DFT results

GaAs (gallium arsenide) [#216], Ga-site Mg in the core of the 90° Ga-core Shockley partial, Burgers vector 1/6⟨112⟩, line along ⟨110⟩, glide plane (111), core structure: glide set, with the double-period reconstruction, one defect per 16.0 Å of line / r2SCAN / shortest interatomic distance to Mg at the core in charge state +1: 2.55 Å / Löwdin atomic charge of Mg at the dislocation core (defect charge state +1): 1.43 e / separation between the most favourable binding site and the centre of the dislocation core in charge state +1: 2.6 Å / excess Voronoi volume of its most stable site in the clean dislocation core, for charge state +1: 3.8 %
interstitial Mg in amorphous GeO$_2$, total cell charge +2, mean over cells of the lowest-energy site / r2SCAN (remark: this method missed its lab check; a learned potential made the glass) / separation of the magnesium atom from its closest neighbor: 2.01 Å
isolated Mg atom dissolved in low-density a-SiO$_2$, total cell charge 0, mean over cells of the lowest-energy site / r2SCAN (remark: this method missed its lab check; the glass is a bond-switching model) / separation of the magnesium atom from its closest neighbor: 1.85 Å
extra Mg atom in amorphous SiOₓ with x = 1.5, total cell charge +2, mean over cells of the lowest-energy site / r2SCAN (remark: this method missed its lab check; the glass is a bond-switching model) / separation of the magnesium atom from its closest neighbor: 2.01 Å